Computed values

LAK on r²SCAN geometries run on underdense amorphous InGaZnO4 of density 5.24 g/cm³, O atom (bonded to 2 Ga and 1 Zn; 3.71 Å from the defect) at an O vacancy holding one H (charge +1; as H on metal; the missing O was bonded to 1 In, 2 Ga and 1 Zn; nearest metals Ga at 2.0 Å, Ga at 2.0 Å, Zn at 2.1 Å, In at 2.4 Å and Zn at 3.7 Å) (remark: such values missed their lab check; a learned potential made the glass; the structure isn't a minimum in HSE06) finished: ¹⁷O quadrupolar coupling constant C_Q = 3.77 MHz